First-principles data

Formula & Symmetry & Case & Theory & Remark & Result \\
\hline
triclinic Sr₄ZrN₄ & P-1, #2 & - & HSE06 & - & computed direct band gap 1.92 eV \\
rhombohedral Sr₃Ga₂O₆ & R-3m, #166 & - & r2SCAN & - & density ρ 4.64 g/cm³; E_hull (compound itself excluded from the hull) 53 meV/atom; E_coh per atom 5.17 eV/atom \\
Y7ScV8O32 & I-4 & - & r²SCANh & - & volume 11.5 A^3/atom \\
orthorhombic LuAP & - & (100) surface plane & G0W0 from r²SCAN, with the vacuum from r²SCAN & about 0.6 eV less on a face of like energy & E_vac − E_CBM (G0W0, most stable face) -0.15 eV; E_vac − E_VBM (G0W0, lowest-energy surface) 8.60 eV \\
rhombohedral ZrNb₃C₄ & R-3m, #166 & - & r2SCAN & - & γ (most stable face and termination, C-rich limit) 1.59 J m⁻²; C-rich-limit work function ϕ of the energetically favoured termination of the easiest-to-form face 3.48 eV \\
monoclinic Ag₈GaAl₂ & C2/m, #12 & (31-1) surface plane & r2SCAN & - & surface energy 0.99 J m⁻² \\
tetragonal AgCuHgSnSe₄ & I-4, #82 & (101) surface plane & r²SCAN+rVV10 & - & surface energy 0.42 J m⁻² \\
monoclinic Ti₄TaIr & C2/m, #12 & (310) surface plane & r2SCAN & - & E_vac − EF 4.37 eV \\